When the reaction SiF3-OH + H3PO4 + H3O⁺ (Si–O cleavage, aq) (1 M pre-complexed etchant, +3 explicit H2O, associative route) is calculated with LC-ωPBE-D3(BJ)/SMD//B3LYP-D4 (remark: this method missed its lab check), the free energy of the product complex with respect to the isolated reactants at 25 °C is 37.0 kJ/mol.
We ran DD-PBE0 on HSE06 geometries on Rh_Ga in IGZO (space group P2/m) (Ga and Zn ordered in rows, charge -1, spin 1/2, about Cs symmetry, nucleus: In with 6 O at 2.15 to 2.23 Å, 3.63 Å from the atom with the most spin, mean of 2 alike) and found that its indium-115 quadrupole coupling constant eQV_zz/h is 172 MHz and its Voronoi spin population of the atom is 0.000 electrons.
When the band of the symmetric C-H stretch of CH3 bonded to Al (4 modes per cell) at the reacting site after the step O-SiMe3* + Al2Me6 → O-Al2Me5* + SiMe4 (earlier: SiMe3(NMe2) binds at O-H and loses NMe2 as HNMe2) on hydroxylated (101) face of α-cristobalite SiO2 with 4.9 OH nm⁻² present as single silanols (cell covering 1.6 square nanometres) is calculated with DFT-PBEsol (remark: the product may have lower forms), the bond length averaged over the stretching bonds is 1.107 Å.
We ran transition-state theory with Eckart tunneling on CCSD(T)//ωB97X-D3(BJ) on the gas-phase formation of Ti(SiCl3)(CH3)Cl2 and HCl from Ti(CH3)Cl3 and SiHCl3 by silylation (remark: not checked against measurements; its basis overbinds saddles with such heavy atoms, so the barrier is probably too low) and found that its log10(k∞/cm³ molecule⁻¹ s⁻¹) at 100 °C is -42.7, its log10(k∞/cm³ molecule⁻¹ s⁻¹) at 200 °C is -36.9, its log10(k∞/cm³ molecule⁻¹ s⁻¹) at 300 °C is -33.1 and its log10(k∞/cm³ molecule⁻¹ s⁻¹) at 400 °C is -30.4.